Task: estimate the rev-vdW-DF2 result for cyclo[C(CH3)CH2CH2CHCH] adsorbed on Pt(111).
Answer: shortest C-Pt distance (adsorbate C, surface Pt) 2.11 Å and max. C-C bond length (adsorbate) 1.54 Å